First-principles data

rutile GeO2 (P42/mnm) containing 1.5×10²¹ cm⁻³ substitutional Mo on Ge sites (4.17% site fraction), neutral dopants in a periodic supercell, undoped r2SCAN lattice parameters, without SOC / HSE06 on r²SCAN geometries (remark: not checked against measurements) / theoretical mean energy of the second-lowest majority-spin Mo d level in the gap (above the valence band edge): 1.96 eV / theoretical bottom of the second-lowest majority-spin Mo d level in the gap (above the valence band edge): 1.93 eV / theoretical top of the second-lowest majority-spin Mo d level in the gap (above the valence band edge): 1.98 eV / filling of the second-lowest majority-spin Mo d level in the gap: 100 % / share on Mo of the second-lowest majority-spin Mo d level in the gap: 68 %